crystal & case & method & remark & net spin on the atom (in its Voronoi cell) [electrons] \\
\hline
ferroelectric orthorhombic hafnium dioxide & pair made of the oxygen vacancy and an yttrium dopant on a hafnium site (VO–YHf), charge 0, spin 1/2, on the O site with 3 Hf at a mean 2.10 Å, about C1 symmetry, nucleus: Hf with 6 O at 2.03 to 2.20 Å, with the most spin & PBEsol on HSE06 geometries & the electron may be partly the host's own & 0.231 \\
3C-carborundum & pair made of the silicon vacancy and a phosphorus dopant on a silicon site (VSi–PSi), 3C polytype, charge 0, spin 3/2, about Cs symmetry, nucleus: Si with 4 C at 1.84 to 1.90 Å, 1.84 Å from the atom with the most spin, mean of 2 alike & DD-PBE0 on HSE06 geometries & - & 0.010 \\